{"compound": "Al2 Ni1 Zn1", "space_group": "P2₁/m", "method": "DFT (PBE)", "a [Å]": 6.247, "b-axis length [Å]": 2.924, "c-axis lattice parameter [Å]": 6.303, "D_calc [g cm⁻³]": 5.150, "⟨dNN⟩ [Å]": 2.471, "angle between the a and c axes of the conventional cell [deg]": 94.07}